InGaZnO4 with an amorphous structure, Ga atom (neighbours O at 1.89, 1.94, 1.97 and 2.00 Å; H at 1.59 Å; nearest metal Ga at 2.79 Å; 1.59 Å from the defect) at interstitial H (charge -1; as H on metal; nearest metals Ga at 1.6 Å, Zn at 1.8 Å, Ga at 2.9 Å, In at 3.0 Å and Ga at 3.2 Å) by LAK on r2SCAN geometries (remark: such values missed their lab check; a learned potential made the glass; usually not the lowest form at this charge) → ⁷¹Ga NMR quadrupolar coupling parameter C_Q 24.1 MHz, EFG asymmetry parameter η 0.67